DFT results

formula & case & theory & remark & estimated kinetic energy remaining in the outward motion of H once free of the surface, given a recoil of 5.703 eV [eV] & estimated kinetic energy remaining in the outward motion of H once free of the surface, given a recoil of 7.821 eV [eV] \\
\hline
hydroxylated β-Ga2O3(010), with 5.8 terminal OH and 5.8 bridging OH per nm² & recoil ejection of H from the surface, kick along the outward normal to the H atom, which has 1 H-O bond to the surface and is outermost, 1.37 nm² cell at 0 K & r2SCAN molecular dynamics & not checked against measurements & 0.14 & 2.34 \\